| Crystal | Space group | Functional | Formation enthalpy [eV atom⁻¹] |
|---|---|---|---|
| rhombohedral MnCo3PbSi3 | No. 146 | MACE-MPA-0 (machine-learned potential) | -0.1 |
| tetragonal ErNbO4 (erbium orthoniobate) | No. 119 | SevenNet-0 (machine-learned potential) | -3.1 |
| Mo2SSe2Te | P3m1 | LDA | -0.7 |
| monoclinic YInGaP3 | No. 12 | PBEsol | -0.4 |